compound; symmetry; functional; result
Li3Lu2ScSe6; #162; MACE-MPA-0 (machine-learned potential); "polycrystalline shear modulus in the Voigt-Reuss-Hill approximation 25.17 GPa; Hill Young's modulus E_H 63.17 GPa; elastic constant C11 97.40 GPa; elastic constant C12 29.29 GPa; elastic constant C13 11.00 GPa; elastic constant C33 91.29 GPa"
Ag2Al2Se3Te; C2; optB86b-vdW; effective mass of electrons 0.12 mₑ
AsSCl; #156; rev-vdW-DF2; effective mass of electrons 0.47 mₑ
IrRh2Zn; Cmmm; MACE-MPA-0 (machine-learned potential); "polycrystalline shear modulus in the Voigt-Reuss-Hill approximation 106.0 GPa; Hill Young's modulus E_H 278.1 GPa; Hill-averaged Poisson ratio 0.311; isotropic aggregate V_P 5.343 km s⁻¹; polycrystalline transverse sound velocity 2.796 km s⁻¹; θ_D from the mean sound velocity 384.6 K"